compound  symmetry  case  measured  theory  remark  result
CdPb2As2  R-3m  on the lattice of CdSn2As2  -  HSE12s  -  calculated bandgap 0.00 eV
HfNbPtS6  P3m1  -  -  DFT-LDA  doubtful: it includes the strain energy of another functional's geometry  formation enthalpy -1.11 eV/atom
Ba2ZnF6  P-3m1  +1.5% uniaxial deformation along [0001]  -  HSE  -  calculated bandgap 8.27 eV
Sc2GeS4  R-3m  on the lattice of Sc2GeSe4  -  rVV10  -  calculated bandgap 0.00 eV
SrCaMgAsBi  Cmc21  lattice parameters set to SrCaMgAsSb values  -  r²SCAN  -  calculated smallest direct gap 1.304 eV
LaLuAg2Cu2Zn6  Imm2  under biaxial strain of -1.6% in the (010) plane  -  HSEsol  -  volume per atom 16.8 Å³/atom
Ta3CrMo2Co3Pt3  P-1  -  -  r²SCAN  doubtful  D(E) averaged from about 0.4 eV below to about 0.4 eV above EF 0.747 states/eV per atom; spin polarisation of the electronic states near the Fermi level 0.85 %; GH 96.57 GPa; Hill-averaged Young's modulus 250.7 GPa; maximum zone-centre phonon frequency ω_max of the modelled cell 256.6 cm-1; maximum spin magnetic moment on a single atom 2.892 Bohr magnetons
stannic sulfide  R-3m  +1.6% equibiaxial strain in (0001), other strain components zero  unstrained SnS2 (CdI2 type, P-3m1): smallest direct gap = 2.88 eV (single crystal, forbidden direct transitions, optical absorption)  mTASK  -  calculated smallest direct gap 2.685 eV